Simulation summary

compound; case; method; remark; result
the aqueous cleavage of the Si-O bond of SiF3-OSn(OH)3 (a cluster model of a silicate of Sn) by HF; 3 further explicit waters, etchant at 1 mol/L, associative path; ωB97M-V/SMD//B3LYP-D4; "this method missed its lab check; the metal has fewer neighbors than in many solids, so may react far more easily than its film; the metal may hold too few waters; forms with a further bridge, which can be much lower, were left out"; "Gibbs energy barrier at 25 °C (largest rise from the reactants or any minimum reached first) 27.7 kJ/mol; log10 of the Eyring rate per bond in s⁻¹ (25 °C, 1 mol/L of etchant) 7.9"
the aqueous cleavage of the Si-N bond of Si(NH2)(OH)2-N(SiH3)2 (a cluster model of silicon nitride) by two HF; 3 further explicit waters, etchant at 1 mol/L, its parts already together, associative path; ωB97M-V/SMD//B3LYP-D4; "this method missed its lab check; probably overstates the barrier, as another protonated group would leave first; ωB97M-V's Si-N barriers are far below those from measured etch rates"; "Gibbs energy barrier at 25 °C (largest rise from the reactants or any minimum reached first) 39.1 kJ/mol; log10 of the Eyring rate per bond in s⁻¹ (25 °C, 1 mol/L of preassociated etchant) 5.9"
cleavage of the Ge–O bond by H3PO4 in water for the GeF3-OSiH3 cluster model of oxidized SiGe; plus 3 explicit H2O, etchant conc. 1 M, proceeding associatively on a path other than the lowest found; PBE0-D3(BJ)/SMD//B3LYP-D4; "this method missed its lab check; rough, as a constrained structure stands in for a saddle"; Gibbs energy barrier at 25 °C (largest rise from the reactants or any minimum reached first) 48.1 kJ/mol
Si–O bond cleavage in SiF3-OHf(OH)3 (hafnium silicate cluster model) by H3PO4 in aqueous solution; plus 3 explicit H2O, etchant conc. 1 M, proceeding associatively; r²SCAN-D4/SMD//B3LYP-D4; "this method missed its lab check; the metal has fewer neighbors than in many solids, so may react far more easily than its film; the metal may hold too few waters; forms with a further bridge, which can be much lower, were left out"; "Gibbs energy barrier at 25 °C (largest rise from the reactants or any minimum reached first) 57.6 kJ/mol; log10 of the Eyring rate per bond in s⁻¹ (25 °C, 1 mol/L of etchant) 2.7"
Si nitride Si-N bond cleavage by HF2⁻ (Si(NH2)3-NH2 cluster, aqueous phase); plus 6 explicit H2O, etchant conc. 1 M, proceeding associatively on a path other than the lowest found; r²SCAN-D4/SMD//B3LYP-D4; "this method missed its lab check; ωB97M-V's Si-N barriers are far below those from measured etch rates"; Gibbs energy barrier at 25 °C (largest rise from the reactants or any minimum reached first) 26.4 kJ/mol
SiH(GeH3)(OH)-GeH3 + OH⁻ + N(CH3)4⁺ reaction (aqueous, Si-Ge cleavage, SiGe cluster model); 3 more waters included explicitly, 1 mol dm⁻³ etchant with its components already associated, proceeds associatively; r²SCAN-D4/SMD//B3LYP-D4; "this method missed its lab check; ωB97M-V's barriers for Ge and SiGe are far above those from measured etch rates"; "Gibbs energy barrier at 25 °C (largest rise from the reactants or any minimum reached first) 57.4 kJ/mol; log10 of the Eyring rate per bond in s⁻¹ (25 °C, 1 mol/L of preassociated etchant) 2.7"
Mo-N cleavage by aqueous OH⁻ etchant on surface-oxidized Mo nitride (surface cluster model MoO2(OH)-NHMoO2OH); 3 extra explicit H2O, [etchant] = 1 M, hydrolysis pathway; PBE0-D3(BJ)/SMD//B3LYP-D4; "this method missed its lab check; the metal has fewer neighbors than in many solids, so may react far more easily than its film; the metal may hold too few waters; ωB97M-V's barriers on metals are below measured ones; forms with a further bridge, which can be much lower, were left out"; "Gibbs energy barrier at 25 °C (largest rise from the reactants or any minimum reached first) 5.2 kJ/mol; log10 of the Eyring rate per bond in s⁻¹ (25 °C, 1 mol/L of etchant) 11.9"
oxidation of the Si-Si bond of cluster-model SiGe, Si(OH)3-Si(SiH3)(GeH3)2, by the HO2⁻ ion in water; multistep oxidation in 1 M etchant with 3 extra explicit solvent waters; r²SCAN-D4/SMD//B3LYP-D4; this method missed its lab check; "Gibbs energy barrier at 25 °C (largest rise from the reactants or any minimum reached first) 42.8 kJ/mol; log10 of the Eyring rate per bond in s⁻¹ (25 °C, 1 mol/L of etchant) 5.3"
In–P bond-breaking step in the wet etching of InP (modeled by the In(OH)2(H2O)-PH2 cluster) by CH3COOH(aq); with 3 extra explicit water molecules and 1 M etchant, route where the new group first attaches to the metal; ωB97M-V/C-PCM//B3LYP-D4; "this method missed its lab check; the metal has fewer neighbors than in many solids, so may react far more easily than its film; the metal may hold too few waters; ωB97M-V's barriers on metals are below measured ones"; "Gibbs energy barrier at 25 °C (largest rise from the reactants or any minimum reached first) 95.7 kJ/mol; log10 of the Eyring rate per bond in s⁻¹ (25 °C, 1 mol/L of etchant) -4.0"
Si–Si bond rupture in aqueous medium with HF2⁻ as the etching species (silicon represented by the cluster Si(SiH3)(OH)2–SiH3); plus 2 explicit H2O, etchant conc. 1 M, proceeding associatively; ωB97M-V/C-PCM//B3LYP-D4; this method missed its lab check; "Gibbs energy barrier at 25 °C (largest rise from the reactants or any minimum reached first) 48.8 kJ/mol; log10 of the Eyring rate per bond in s⁻¹ (25 °C, 1 mol/L of etchant) 4.2"
the aqueous cleavage of the Si-O bond of Si-OH at a bridgehead of the cage Si(OSiH2O)3SiH (a cluster model of SiO2) by OH⁻; 3 further explicit waters, etchant at 1 mol/L, associative path; PBE0-D3(BJ)/SMD//B3LYP-D4; this method missed its lab check; "Gibbs energy barrier at 25 °C (largest rise from the reactants or any minimum reached first) 71.7 kJ/mol; log10 of the Eyring rate per bond in s⁻¹ (25 °C, 1 mol/L of etchant) 0.2"
aqueous cleavage of the Si-N bond of Si(SiH3)3-NHSiH3 (a cluster model of silicon-rich nitride) by F⁻; plus 3 explicit H2O, etchant conc. 1 M, proceeding associatively; ωB97M-V/SMD//B3LYP-D4; "this method missed its lab check; the vibrations don't confirm a saddle; ωB97M-V's Si-N barriers are far below those from measured etch rates"; "Gibbs energy barrier at 25 °C (largest rise from the reactants or any minimum reached first) 74.0 kJ/mol; log10 of the Eyring rate per bond in s⁻¹ (25 °C, 1 mol/L of etchant) -0.2; log10 of the second-order Eyring rate constant per bond in L mol⁻¹ s⁻¹ (25 °C, dilute limit) -0.2"
H3PO4-assisted hydrolysis of the Si–O bond in Si(OH)3-OSn(OH)3 (tin silicate cluster model) in aqueous solution; plus 3 explicit H2O, etchant conc. 1 M, proceeding associatively on a path other than the lowest found; LC-ωPBE-D3(BJ)/SMD//B3LYP-D4; "this method missed its lab check; the metal has fewer neighbors than in many solids, so may react far more easily than its film; the metal may hold too few waters; forms with a further bridge, which can be much lower, were left out"; Gibbs energy barrier at 25 °C (largest rise from the reactants or any minimum reached first) 67.0 kJ/mol
SiON wet-etch step in which H2PO4⁻ cleaves the Si-O bond of the model cluster Si(NH2)3-OSiH3 in water; plus 3 explicit H2O, etchant conc. 1 M, proceeding associatively; LC-ωPBE-D3(BJ)/SMD//B3LYP-D4; "this method missed its lab check; probably overstates the barrier, as another protonated group would leave first"; "Gibbs energy barrier at 25 °C (largest rise from the reactants or any minimum reached first) 100.0 kJ/mol; log10 of the Eyring rate per bond in s⁻¹ (25 °C, 1 mol/L of etchant) -4.7"
HF attack on a Si(GeH3)(OH)F-GeH3 cluster representing SiGe with Si–Ge bond rupture in aqueous medium; plus 3 explicit H2O, etchant conc. 1 M, proceeding associatively; ωB97M-V/SMD//B3LYP-D4; "this method missed its lab check; ωB97M-V's barriers for Ge and SiGe are far above those from measured etch rates"; "Gibbs energy barrier at 25 °C (largest rise from the reactants or any minimum reached first) 57.1 kJ/mol; log10 of the Eyring rate per bond in s⁻¹ (25 °C, 1 mol/L of etchant) 2.8; log10 of the second-order Eyring rate constant per bond in L mol⁻¹ s⁻¹ (25 °C, dilute limit) 2.8"
Si–Ge bond oxidation in SiH2(GeH3)-GeH3 (SiGe model cluster) by aqueous HO2⁻; multistep oxidation in 1 M etchant with 4 extra explicit solvent waters; LC-ωPBE-D3(BJ)/SMD//B3LYP-D4; "this method missed its lab check; ωB97M-V's barriers for Ge and SiGe are far above those from measured etch rates"; "Gibbs energy barrier at 25 °C (largest rise from the reactants or any minimum reached first) 75.3 kJ/mol; log10 of the Eyring rate per bond in s⁻¹ (25 °C, 1 mol/L of etchant) -0.4"
H2O2/HCl oxidation of the Ge-Ge bond in Ge(OH)3-GeH3, a cluster model of germanium, in water; cluster + 3 explicit waters, 1 mol dm⁻³ etchant as a preassociated complex, competing non-lowest path, multistep oxidation; r²SCAN-D4/SMD//B3LYP-D4; "this method missed its lab check; ωB97M-V's barriers for Ge and SiGe are far above those from measured etch rates"; Gibbs energy barrier at 25 °C (largest rise from the reactants or any minimum reached first) 65.2 kJ/mol
Si nitride Si-N bond cleavage by H2F3⁻ (Si(OH)3-NHSi(OH)3 cluster, aqueous phase); plus 3 explicit H2O, etchant conc. 1 M, proceeding associatively; LC-ωPBE-D3(BJ)/SMD//B3LYP-D4; "this method missed its lab check; ωB97M-V's Si-N barriers are far below those from measured etch rates"; "Gibbs energy barrier at 25 °C (largest rise from the reactants or any minimum reached first) 44.8 kJ/mol; log10 of the Eyring rate per bond in s⁻¹ (25 °C, 1 mol/L of etchant) 4.9"
Sn-N scission by HF at an oxidized Sn nitride surface (aqueous, cluster model SnF3-NHSn(OH)3); with 3 extra explicit water molecules and 1 M etchant, route where the new group first attaches to the metal; ωB97M-V/SMD//B3LYP-D4; "this method missed its lab check; rough, as its top isn't a saddle; the metal has fewer neighbors than in many solids, so may react far more easily than its film; the metal may hold too few waters; ωB97M-V's barriers on metals are below measured ones; forms with a further bridge, which can be much lower, were left out"; "Gibbs energy barrier at 25 °C (largest rise from the reactants or any minimum reached first) 96.0 kJ/mol; log10 of the Eyring rate per bond in s⁻¹ (25 °C, 1 mol/L of etchant) -4.0"
Si–Ge bond oxidation in SiF3-Ge(GeH3)3 (SiGe model cluster) by aqueous HO2⁻; multistep oxidation in 1 M etchant with 3 extra explicit solvent waters; r²SCAN-D4/SMD//B3LYP-D4; "this method missed its lab check; another path, with a much lower barrier, may be taken instead; ωB97M-V's barriers for Ge and SiGe are far above those from measured etch rates"; "Gibbs energy barrier at 25 °C (largest rise from the reactants or any minimum reached first) 23.3 kJ/mol; log10 of the Eyring rate per bond in s⁻¹ (25 °C, 1 mol/L of etchant) 8.7"
Si-C bond breaking by aqueous F⁻ etchant on SiC or SiCO (both represented by the SiF3-C(SiH3)3 cluster); plus 3 explicit H2O, etchant conc. 1 M, proceeding associatively; ωB97M-V/C-PCM//B3LYP-D4; "this method missed its lab check; rough, as its top isn't a saddle"; "Gibbs energy barrier at 25 °C (largest rise from the reactants or any minimum reached first) 96.3 kJ/mol; log10 of the Eyring rate per bond in s⁻¹ (25 °C, 1 mol/L of etchant) -4.1"
the aqueous oxidation of the Si-Si bond of SiH(OH)-SiH2 in the ring SiH(OH)(SiH2)3 (a cluster model of amorphous silicon) by H2O2; 3 further explicit waters, etchant at 1 mol/L, an alternative to the lowest path found, one-step oxidation; DLPNO-CCSD(T)/CBS//B3LYP-D4 plus ωB97M-V/SMD solvation; this method missed its lab check; Gibbs energy barrier at 25 °C (largest rise from the reactants or any minimum reached first) 86.0 kJ/mol
water-induced Si–O bond rupture facilitated by aqueous H3PO4 in the organosilicate low-k model compound Si(CH3)2F-OSiH3; plus 3 explicit H2O, etchant conc. 1 M, proceeding associatively; ωB97M-V/SMD//B3LYP-D4; this method missed its lab check; "Gibbs energy barrier at 25 °C (largest rise from the reactants or any minimum reached first) 90.7 kJ/mol; log10 of the Eyring rate per bond in s⁻¹ (25 °C, 1 mol/L of etchant) -3.1; log10 of the second-order Eyring rate constant per bond in L mol⁻¹ s⁻¹ (25 °C, dilute limit) -3.1"
reaction in water in which HO2⁻ retains its O–O bond while cleaving the Sn–O bond of a Sn(OH)3-OSn(OH)3 cluster used to model SnO2; with 3 extra explicit water molecules and 1 M etchant, route where the new group first attaches to the metal; LC-ωPBE-D3(BJ)/SMD//B3LYP-D4; "this method missed its lab check; rough, as its top isn't a saddle; the metal has fewer neighbors than in many solids, so may react far more easily than its film; the metal may hold too few waters; ωB97M-V's barriers on metals are below measured ones; forms with a further bridge, which can be much lower, were left out"; "Gibbs energy barrier at 25 °C (largest rise from the reactants or any minimum reached first) 45.0 kJ/mol; log10 of the Eyring rate per bond in s⁻¹ (25 °C, 1 mol/L of etchant) 4.9"